Computed values

Crystal; Symmetry; System; Method; (0001) out-of-plane strain [%]
PbBi6Te10; R-3m; -1.5% biaxial strain in the (0001) plane; PBE+D3(BJ); 1.707
TiSnS₃Se; #156; biaxial ε_∥ = -3%, (0001) plane; PBE+D3(BJ); 1.933
Hf₂Ti₂AlN₃; #164; biaxial ε_∥ = +1.5%, (0001) plane; PBEsol; -0.980
w-BAs; -; biaxial ε_∥ = -2%, (0001) plane; PBE; 0.288
Al₃NP₂; #156; biaxial ε_∥ = +1.5%, (0001) plane; PBE; -0.702
Al₂S₃; #167; biaxial ε_∥ = -1.5%, (0001) plane; PBE; 0.879
Zr₅C₂N₃; #166; biaxial ε_∥ = -2.25%, (0001) plane; PBE; 1.451
HgZn2S3; P3m1; -1% biaxial strain in the (0001) plane; r2SCAN; 0.675
1T-HfSe₂; #164; biaxial ε_∥ = +3%, (0001) plane; PBE+D3(BJ); -1.251
MgCd₂Te₃; #156; biaxial ε_∥ = +2%, (0001) plane; PBEsol; -1.678
hexagonal MnCoGe; P63/mmc; +2.4% biaxial strain in the (0001) plane; PBE; -1.175
GeBi₃SbTe₇; #156; biaxial ε_∥ = -3%, (0001) plane; rev-vdW-DF2; 3.375
MgZnO₂; #166; biaxial ε_∥ = -4.5%, (0001) plane; PBEsol; 2.859
InS; P-6m2; +3% biaxial strain in the (0001) plane; PBE+D3(BJ); -2.449
CaMg₄Y; #187; biaxial ε_∥ = +0.8%, (0001) plane; PBEsol; -0.463
2H-InAs; -; biaxial ε_∥ = +1%, (0001) plane; PBEsol; -0.546
GeSi3O8; P3; +2.4% biaxial strain in the (0001) plane; PBEsol; -0.552
InGaZnO₄; #160; biaxial ε_∥ = -1%, (0001) plane; PBEsol; 0.963
Ru₃PtNi₃Ge₄; #156; biaxial ε_∥ = -2.25%, (0001) plane; PBEsol; 2.888
Na₆PBi; #187; biaxial ε_∥ = +0.75%, (0001) plane; PBEsol; -0.146
Mo2CoNiP2; P-62m; -0.5% biaxial strain in the (0001) plane; PBE; 0.458
Se; P3121; +1.2% biaxial strain in the (0001) plane; PBE+D3(BJ); -0.683
Al₂SeS; #187; biaxial ε_∥ = +0.8%, (0001) plane; PBE+D3(BJ); -0.401
AgCuBr₂; #156; biaxial ε_∥ = +0.5%, (0001) plane; PBE; -0.486